r2SCAN meta-GGA predicts that the (100) orthorhombic Y2CaO4 surface (No. 62) has an E_surf of 1.11 J/m^2. r2SCAN meta-GGA predicts that the (201) tetragonal W3B2 surface (No. 127) has an E_surf of 2.83 J/m^2.